LiGaSiO4 (R3) by DFT-r2SCAN => calculated density 3.45 g cm⁻³, E_hull (compound itself excluded from the hull) -20 meV atom⁻¹, crystal binding energy relative to isolated atoms 5.52 eV/atom
Sc2CCl2 (R-3m) by r2SCAN+rVV10 => calculated density 3.19 g cm⁻³, E_hull (compound itself excluded from the hull) -59 meV atom⁻¹, crystal binding energy relative to isolated atoms 5.63 eV/atom
HfNAt (Pmmn) by r2SCAN+rVV10 => calculated density 9.00 g cm⁻³, E_hull (compound itself excluded from the hull) -96 meV atom⁻¹
ScTa2C3 (I4/mmm) by DFT-r2SCAN => calculated density 10.77 g cm⁻³, E_hull (compound itself excluded from the hull) 43 meV atom⁻¹, crystal binding energy relative to isolated atoms 7.92 eV/atom, D(EF) 0.20 per eV per atom
ScIr3B4 (P63/m, hexagonal) by DFT-r2SCAN => calculated density 12.84 g cm⁻³, E_hull (compound itself excluded from the hull) -62 meV atom⁻¹, crystal binding energy relative to isolated atoms 6.90 eV/atom, D(EF) 0.11 per eV per atom
CdNi2F7 (C2/c, monoclinic) by r2SCAN+U => calculated density 4.51 g cm⁻³
Li4FeSbO6 (C2) by DFT-r2SCAN => calculated density 4.49 g cm⁻³, E_hull (compound itself excluded from the hull) -3 meV atom⁻¹, crystal binding energy relative to isolated atoms 4.53 eV/atom
lithium metaaluminate (P41212, tetragonal) by DFT-PBEsol => calculated density 2.62 g cm⁻³; vs experimental value: density = 2.55 g/cm³ (γ)
Ti4N5 (C2/m, monoclinic) by DFT-r2SCAN => calculated density 4.67 g cm⁻³, E_hull (compound itself excluded from the hull) -12 meV atom⁻¹, crystal binding energy relative to isolated atoms 6.48 eV/atom, D(EF) 0.21 per eV per atom
Hf4Ta3N8 (R-3m, rhombohedral) by DFT-r2SCAN => calculated density 13.10 g cm⁻³, E_hull (compound itself excluded from the hull) 135 meV atom⁻¹, crystal binding energy relative to isolated atoms 7.38 eV/atom, D(EF) 0.33 per eV per atom
La2MnRuO6 (R-3, rhombohedral) by r2SCAN+U => calculated density 6.95 g cm⁻³, E_hull (compound itself excluded from the hull) 19 meV atom⁻¹
Bi2Hf2S7 (P-3m1, trigonal) by r2SCAN+rVV10 => calculated density 6.24 g cm⁻³, E_hull (compound itself excluded from the hull) 66 meV atom⁻¹, crystal binding energy relative to isolated atoms 4.76 eV/atom
NaB2F7 (C2) by DFT-r2SCAN => calculated density 2.22 g cm⁻³, E_hull (compound itself excluded from the hull) -1 meV atom⁻¹, crystal binding energy relative to isolated atoms 5.07 eV/atom
Cs4Au3F13 (C2, monoclinic) by DFT-r2SCAN => calculated density 5.49 g cm⁻³, E_hull (compound itself excluded from the hull) 22 meV atom⁻¹, crystal binding energy relative to isolated atoms 3.25 eV/atom
KMg2Au3 (P6/mmm, hexagonal) by DFT-r2SCAN => calculated density 8.32 g cm⁻³, E_hull (compound itself excluded from the hull) 109 meV atom⁻¹, crystal binding energy relative to isolated atoms 2.82 eV/atom, D(EF) 0.29 per eV per atom
sodium hydroxide (Cmcm, orthorhombic) by r2SCAN+rVV10 => calculated density 2.39 g cm⁻³, E_hull (compound itself excluded from the hull) -114 meV atom⁻¹, crystal binding energy relative to isolated atoms 3.58 eV/atom; vs experimental value: density = 2.03 g/cm³, cohesive energy = 999.75 kJ/mol (enthalpy of atomisation at 298.15 K)